* monoclinic BaSn2O3 [C2/c, #15], electron carriers: r2SCAN + SOC Seebeck coefficient at 300 K (doping 1e+18 per cm³) -581 μV/K, Seebeck coefficient at 300 K (doping 1e+19 per cm³) -383 μV/K, Seebeck coefficient at 300 K (doping 1e+20 per cm³) -186 μV/K, Seebeck coefficient at 300 K (doping 1e+21 per cm³) -32 μV/K
* orthorhombic InAlSeS2 [Cmc2_1, #36], electron carriers: HSE06 + SOC Seebeck coefficient at 300 K (doping 1e+18 per cm³) -330 μV/K, Seebeck coefficient at 300 K (doping 1e+19 per cm³) -150 μV/K, Seebeck coefficient at 300 K (doping 1e+20 per cm³) -45 μV/K, Seebeck coefficient at 300 K (doping 1e+21 per cm³) -41 μV/K
* orthorhombic BaV2O6 (barium metavanadate) [C222, #21], electron carriers: r2SCAN + SOC Seebeck coefficient at 300 K (doping 1e+18 per cm³) -682 μV/K, Seebeck coefficient at 300 K (doping 1e+19 per cm³) -484 μV/K, Seebeck coefficient at 300 K (doping 1e+20 per cm³) -292 μV/K, Seebeck coefficient at 300 K (doping 1e+21 per cm³) -123 μV/K
* tetragonal AgCu2PS4 [I-42m, #121], electron carriers: r2SCAN + SOC Seebeck coefficient at 300 K (doping 1e+18 per cm³) -323 μV/K, Seebeck coefficient at 300 K (doping 1e+19 per cm³) -154 μV/K, Seebeck coefficient at 300 K (doping 1e+20 per cm³) -108 μV/K, Seebeck coefficient at 300 K (doping 1e+21 per cm³) -55 μV/K
* Ba2Ti7O16 [R-3], electrons: HSE06 + SOC (remark: The electrons are so heavy that they may hop rather than move in bands, which the calculation assumes) Seebeck coefficient at 300 K (doping 1e+18 per cm³) -804 μV/K, Seebeck coefficient at 300 K (doping 1e+19 per cm³) -605 μV/K, Seebeck coefficient at 300 K (doping 1e+20 per cm³) -407 μV/K, Seebeck coefficient at 300 K (doping 1e+21 per cm³) -210 μV/K
* trigonal GeAs4Se7 [P-3m1, #164], electron carriers: HSE06 + SOC Seebeck coefficient at 300 K (doping 1e+18 per cm³) -322 μV/K, Seebeck coefficient at 300 K (doping 1e+19 per cm³) -134 μV/K, Seebeck coefficient at 300 K (doping 1e+20 per cm³) -56 μV/K, Seebeck coefficient at 300 K (doping 1e+21 per cm³) -68 μV/K
* tetragonal K2UO4 (potassium monouranate) [I4/mmm, #139], holes: HSE06 + SOC Seebeck coefficient at 300 K (doping 1e+18 per cm³) 680 μV/K, Seebeck coefficient at 300 K (doping 1e+19 per cm³) 482 μV/K, Seebeck coefficient at 300 K (doping 1e+20 per cm³) 286 μV/K, Seebeck coefficient at 300 K (doping 1e+21 per cm³) 102 μV/K
* rhombohedral CdAlSbSe [R3m, #160], electron carriers: r2SCAN + SOC (remark: The undoped crystal's own electrons and holes change the coefficient by 10 μV/K or more up to 10¹⁸ per cm³ at 900 K, and the second set's often at heavier doping and lower temperature too. Those values hang on the gap, and on giving electrons and holes the same relaxation time. r2SCAN usually makes a gap too narrow. HSE06 gives these bands a gap of 1.06 eV) Seebeck coefficient at 300 K (doping 1e+18 per cm³) -237 μV/K, Seebeck coefficient at 300 K (doping 1e+19 per cm³) -86 μV/K, Seebeck coefficient at 300 K (doping 1e+20 per cm³) -25 μV/K